Task: estimate the harmonic transition-state theory on RPBE//rev-vdW-DF2 result for the reaction SiClF3* → SiClF2* + F* on Si-terminated tetragonal MoSi2(112) (remark: only an estimate, as no saddle converged; the reactant is unbound in this method, so this means little).
Answer: log10(k_f/s⁻¹) at 200 °C 1.0, log10(k_f/s⁻¹) at 300 °C 2.9 and log10(k_f/s⁻¹) at 400 °C 4.2